r2SCAN meta-GGA gives La$_2$AlSi$_3$ (space group #44) a reflectivity at 450 nm of 44 %, a reflectivity at 550 nm of 49 %, a reflectivity at 633 nm of 52 % and a reflectivity at 650 nm of 53 %.
r2SCAN meta-GGA predicts that LaRuZn11 (space group C2/m) has a reflectivity at 450 nm of 60 %, a reflectivity at 550 nm of 58 %, a reflectivity at 633 nm of 58 % and a reflectivity at 650 nm of 58 %.
r2SCAN meta-GGA predicts that Cm3CoAl3Ge2 (space group P-62m) has a reflectivity at 450 nm of 52 %, a reflectivity at 550 nm of 52 %, a reflectivity at 633 nm of 54 % and a reflectivity at 650 nm of 54 %.
r2SCAN meta-GGA gives Ir$_2$CuAl$_8$ (space group #71) a reflectivity at 450 nm of 59 %, a reflectivity at 550 nm of 54 %, a reflectivity at 633 nm of 56 % and a reflectivity at 650 nm of 55 %.
r2SCAN meta-GGA gives SrYAuSi$_3$ (space group #69) a reflectivity at 450 nm of 43 %, a reflectivity at 550 nm of 48 %, a reflectivity at 633 nm of 45 % and a reflectivity at 650 nm of 45 %.
r2SCAN meta-GGA predicts that Sr$_2$RhAg (space group #38) has a reflectivity at 450 nm of 47 %, a reflectivity at 550 nm of 53 %, a reflectivity at 633 nm of 52 % and a reflectivity at 650 nm of 52 %.
r2SCAN meta-GGA gives TaFe4Ga (space group F-43m) a reflectivity at 450 nm of 51 %, a reflectivity at 550 nm of 57 %, a reflectivity at 633 nm of 56 % and a reflectivity at 650 nm of 58 %.
r2SCAN meta-GGA predicts that ScPdGe (space group #189) has a reflectivity at 450 nm of 45 %, a reflectivity at 550 nm of 45 %, a reflectivity at 633 nm of 49 % and a reflectivity at 650 nm of 48 %.
r2SCAN meta-GGA predicts that Ru$_2$ZrAl (space group #123) has a reflectivity at 450 nm of 46 %, a reflectivity at 550 nm of 44 %, a reflectivity at 633 nm of 39 % and a reflectivity at 650 nm of 38 %.
r2SCAN meta-GGA predicts that Ni3PtSi2 (space group P4mm) has a reflectivity at 450 nm of 49 %, a reflectivity at 550 nm of 51 %, a reflectivity at 633 nm of 53 % and a reflectivity at 650 nm of 53 %.
r2SCAN meta-GGA gives Mg$_5$Pd (space group #189) a reflectivity at 450 nm of 77 %, a reflectivity at 550 nm of 78 %, a reflectivity at 633 nm of 77 % and a reflectivity at 650 nm of 76 %.
r2SCAN meta-GGA predicts that ZrSbH (space group P-6m2) has a reflectivity at 450 nm of 42 %, a reflectivity at 550 nm of 53 %, a reflectivity at 633 nm of 55 % and a reflectivity at 650 nm of 55 %.